Simulation summary

RhV(221) surface [#221] was studied in r²SCAN (remark: perhaps lowered by a distortion), where its surface energy γ equals 2.2 J/m².